Computed values

AlH(CH3)F on Al-terminated RuAl(100) | RPBE//rev-vdW-DF2 (remark: the same calculation in rev-vdW-DF2 missed its lab check) | adsorption energy (negative if bound) -1.77 eV | formation energy (against Al(s), CH4(g), HF(g) and H2(g)) -1.98 eV
CO2* on F-precovered Ir(111), 13.6 F nm⁻², slab area 1.03 × 10⁻¹⁴ cm² per cell | rev-vdW-DF2 (remark: this method missed its lab check on clean surfaces) | adsorption energy (negative if bound) -0.75 eV
SiH3(NiPr2) adsorbate on Si(111) with a complete Si–H termination layer, molecular adsorption, coverage 0.87 nm⁻² | rev-vdW-DF2//r2SCAN+rVV10 (remark: not checked against measurements) | adsorption energy (negative if bound) -0.41 eV
SiHMe3 adsorbed on Ge(100)-(2×1), with one Cl on each dimer atom, molecular adsorption, coverage 0.78 nm⁻² | rev-vdW-DF2//r2SCAN+rVV10 (remark: not checked against measurements) | adsorption energy (negative if bound) -0.24 eV